Calculated properties

the reaction MoO2I2(g) + 3 BH3(g) → Mo(s) + BHI2(g) + 2 BH2OH(g) + H2(g) was studied in r2SCAN+rVV10//rev-vdW-DF2 (remark: this method missed its lab check, putting depositions too far uphill), where its ΔE$_{elec}$ of reaction equals -3.68 eV, its reaction free energy ΔG(T = 200 °C, p$_i$ = 1 bar for each gas) equals -3.40 eV, its reaction free energy ΔG(T = 300 °C, p$_i$ = 1 bar for each gas) equals -3.39 eV and its reaction free energy ΔG(T = 400 °C, p$_i$ = 1 bar for each gas) equals -3.37 eV.